According to DFT-PBE, TiSiC$_{2}$ (#115) (remark: without LO-TO splitting) has a top zone-centre optical mode of 752 1/cm.